At the GFN1-xTB (tight binding) level, SnSi<sub>5</sub>C<sub>6</sub> [P3m1, #156] (at 4.5 GPa) (remark: without LO-TO splitting) shows a highest-frequency Γ mode without LO–TO splitting of 908 cm⁻¹.